Calculated properties

crystal & symmetry & system & theory & formation energy with the Fermi level at midgap [eV] \\
\hline
tetragonal GaO & P4$_1$2$_1$2, No. 92 & interstitial hydrogen, growth conditions giving the lowest defect formation energy & r2SCAN with HSE06 band edges & 1.72 \\
cubic ordered CdTe$_{0.25}$Se$_{0.75}$ & P-43m, No. 215 & cobalt at the cadmium position, growth conditions giving the lowest defect formation energy & r2SCAN+rVV10 with HSE06 band edges & 0.35 \\